* Ba3PdCu (space group P21/m): r2SCAN ΔHf -0.2 eV/atom
* Sr2PdSn2O8 (space group C2/m): r2SCAN shear elastic modulus 45.1 GPa, modulus of elasticity 119 GPa, Poisson's ratio (μ) 0.32, mass per unit volume 5.70 g cm⁻³, bulk modulus 111 GPa, AU 0.79